With r2SCAN meta-GGA, we obtain for LuTcB2 (Pnma, orthorhombic) a calculated energy band gap of 0.00 eV.

Calculations on Mo4TcSiB2 (I4/mcm, tetragonal) with r2SCAN meta-GGA yield a calculated energy band gap of 0.00 eV.

With HSE06 hybrid DFT, we obtain for NO2Cl (nitryl chloride) (P2_1, monoclinic) a calculated energy band gap of 4.70 eV.

With HSE06 hybrid DFT, we obtain for PbCdF4 (P4/mmm, tetragonal) a calculated energy band gap of 4.57 eV.